compound; space group; system; functional; remark; result
CaLaS₂; P4/mmm; (110) surface plane, film thickness 11.5 Å; r2SCAN+SOC; -; specific surface energy 0.61 J/m^2
Ga₇Al₃; P1̄; neutral Ga antisite on the Al site (next to 2 Al and 10 Ga), simulation box of 30 atoms; r2SCAN; doubtful; average DOS within approximately ±0.4 eV of the Fermi level 0.330 states/eV per atom
Fr₄ClBr₃; Pm3̄m; substitutional Te impurity at the Br site, substitution level 1/12; HSE06; -; "calculated maximum gap around the Fermi energy 2.290 eV; calculated E_gap (HOMO-LUMO) 1.199 eV; total magnetic moment per cell 1 μB"
Mg₃Cu₂Zn₂P₄; P3̄m1; neutral missing Zn atom, 33-atom cell, chemical potentials of the pure elements; r2SCAN; -; E_f 0.72 eV
calcium nitride; C2/m; (001) surface plane, film thickness 15.1 Å; r2SCAN+D4; -; specific surface energy 1.76 J/m^2
FeCo₄Ni₄; I4/mmm; (001) surface plane, film thickness 3.5 Å; r2SCAN+rVV10; -; largest local magnetic moment (spin contribution) 3.292 μB
CsK₂OsO₄; I4̄m2; (100) surface plane, film thickness 6.4 Å; r2SCAN; -; net magnetization 0.12 Bohr magnetons per atom
MoWGe₂Si₂; Amm2; -; r2SCAN+rVV10; -; cell volume per atom 14.1 A^3/atom